Computed values

Task: estimate the DFT-HSE06 result for the (11-20) face of cesium strontium bromide [R3c] (16.7 Å thick layer) (remark: doubtful: it includes the strain energy of another functional's geometry).
Answer: surface energy 0.2 J/m2